1. pristine Ti(0001), ordered monolayer of the amine C8H19N (R-NH2 → RNH2*, R = octyl), 4.49 molecules per nm², 1 per cell: r²SCAN+rVV10 on rev-vdW-DF2 geometries (remark: not checked against measurements; r2SCAN+rVV10's magnetism here may be an artefact) work function of the uncoated surface 4.62 eV
2. pristine Pt(111), ordered monolayer of the phosphonic acid C2H7O3P (R-PO(OH)2 → RPO3H* + ½ H2, R = ethyl), 5 molecules per nm², 1 per cell: BEEF-vdW on rev-vdW-DF2 geometries (remark: not checked against measurements) work function of the uncoated surface 5.92 eV
3. bare Ta(110), ordered monolayer of C6H6O (R-OH → RO* + ½ H2, R = phenyl), 4.35 molecules per nm², 2 per cell: rev-vdW-DF2 (remark: not checked against measurements) work function of the uncoated surface 4.99 eV
4. pristine Cu(110), ordered monolayer of the phosphonic acid C12H27O3P (R-PO(OH)2 → RPO3H* + ½ H2, R = dodecyl), 4.46 molecules per nm², 2 per cell: rev-vdW-DF2 (remark: not checked against measurements) work function of the uncoated surface 4.72 eV
5. pristine Ir(111), ordered monolayer of the carboxylic acid C7H6O2 (R-COOH → RCOO* + ½ H2, R = phenyl), 4.49 molecules per nm², 2 per cell: BEEF-vdW on rev-vdW-DF2 geometries (remark: not checked against measurements) work function of the uncoated surface 5.72 eV
6. pristine Ru(0001), ordered monolayer of the phosphonic acid C7H9O3P (R-PO(OH)2 → RPO3H* + ½ H2, R = benzyl), 3.17 molecules per nm², 1 per cell: optB88-vdW on rev-vdW-DF2 geometries (remark: not checked against measurements; noisy by about 0.05 eV) work function of the uncoated surface 5.32 eV
7. pristine Pd(111), ordered monolayer of the phosphonic acid C6H7O3P (R-PO(OH)2 → RPO3H* + ½ H2, R = phenyl), 3.81 molecules per nm², 2 per cell: optB88-vdW on rev-vdW-DF2 geometries (remark: not checked against measurements; r2SCAN+rVV10's magnetism here may be an artefact; noisy by about 0.05 eV) work function of the uncoated surface 5.60 eV